Calculated properties

Sc2GeO5 [C2/c] by r2SCAN → ion-clamped dielectric constant 3.77, ionic permittivity 13.9, refractive index 1.94, refractive index anisotropy (Δn) 0.035, optical reflectivity at photon energies below Eg 0.103, αel 11.4 Å³ per formula unit
RbPO3 [P21/c], holes by r2SCAN+SOC (remark: The holes are so heavy that they may hop rather than move in bands, which the calculation assumes) → thermopower S with 1e+18 carriers/cm³ at room temperature 756 μV/K, thermopower S with 1e+19 carriers/cm³ at room temperature 558 μV/K, thermopower S with 1e+20 carriers/cm³ at room temperature 360 μV/K, thermopower S with 1e+21 carriers/cm³ at room temperature 165 μV/K
K₄Mo₂O₆S₂·3H₂O [C2/c] by r2SCAN → max. phonon frequency 3564 cm⁻¹, maximum ωLO(Γ) 3564 cm⁻¹, average phonon frequency ⟨ω⟩ 648 cm⁻¹, Debye temp. (from avg. phonon frequency) 1243 K, maximum phonon gap 1733 cm⁻¹, phonon zero-point energy EZP 120.5 meV/atom
ilmenite-type TlSbO₃, electrons by HSE06+SOC → thermopower S with 1e+18 carriers/cm³ at room temperature -628 μV/K, thermopower S with 1e+19 carriers/cm³ at room temperature -429 μV/K, thermopower S with 1e+20 carriers/cm³ at room temperature -232 μV/K, thermopower S with 1e+21 carriers/cm³ at room temperature -63 μV/K
Be1 Cd4 Te5 [I-4] by r2SCAN and r2SCAN+rVV10 → static dielectric constant 10.4
Y3CuGeS7 [P63], electrons by r2SCAN+SOC → peak τ-scaled power factor σS²/τ at room temperature 17 ×10¹⁰ W/(m K² s), peak τ-scaled power factor σS²/τ at 600 K 31 ×10¹⁰ W/(m K² s), peak τ-scaled power factor σS²/τ at 900 K 35 ×10¹⁰ W/(m K² s)
Be2 Mg1 P2 [P-3m1] by HSE06+SOC → undoped Seebeck coefficient α at 600 K (scattering rate ∝ DOS) -794 μV/K, undoped Seebeck coefficient α at 900 K (scattering rate ∝ DOS) -570 μV/K
Ba3 S5 Si1 [I4/mcm], at T = 300 K by r2SCAN+rVV10 → lattice thermal conductivity 0.94 W/(m K), lattice thermal conductivity κl in the absence of isotopic disorder 0.96 W/(m K), lattice thermal conductivity of a polycrystal with 100 nm grains 0.81 W/(m K), lattice component of thermal diffusivity 0.66 mm²/s, isochoric heat capacity Cv 1.42 MJ/(m³ K), heat-capacity-weighted anharmonic phonon linewidth as a percentage of frequency 3.8
orthorhombic LaGaO3 [Pnma] by r2SCAN → static dielectric constant 27.1 [experiment: static permittivity = 25 (perovskite, 298 K)]
Ga2 S4 Sb1 [P4/nnc], electrons by HSE06+SOC → peak τ-scaled power factor σS²/τ at room temperature 7.2 ×10¹⁰ W/(m K² s), peak τ-scaled power factor σS²/τ at 600 K 8.9 ×10¹⁰ W/(m K² s), peak τ-scaled power factor σS²/τ at 900 K 8.6 ×10¹⁰ W/(m K² s)
Mg1 N2 Ta1 [I4₁/amd] by r2SCAN → root mean square atomic displacement (Mg, ∥ c, 298 K) 0.068 Å, rms displacement of Mg perpendicular to c at 298 K 0.058 Å, root mean square atomic displacement (Ta, ∥ c, 298 K) 0.056 Å, rms displacement of Ta perpendicular to c at 298 K 0.054 Å, root mean square atomic displacement (N, ∥ c, 298 K) 0.062 Å, rms displacement of N perpendicular to c at 298 K 0.057 Å
Ga2 Ge1 Ni1 O6 [C2/c] by r2SCAN+U → root-mean-square displacement of Ni along one axis at 0 K 0.038 Å, root-mean-square displacement of Ga along one axis at 0 K 0.036 Å, root-mean-square displacement of Ge along one axis at 0 K 0.033 Å, root-mean-square displacement of O along one axis at 0 K 0.052 Å